crystal & space group & method & remark & E_mix (ref. InGaTe2 and InAlTe2, both P-6m2) [meV atom⁻¹] \\
\hline
AlGaIn2Te4 & #156 & rSCAN & doubtful: it includes the strain energy of another functional's geometry & -2.924 \\